| Compound | System | Method | Shortest center-to-ligand Ca-C distance [Å] | Maximum Ca–C distance (central atom to ligand) [Å] |
|---|---|---|---|---|
| gaseous Ca(allyl)⁻ | singlet, anion of: (allyl)calcium | ωB97X-D3(BJ) | 2.634 | 2.654 |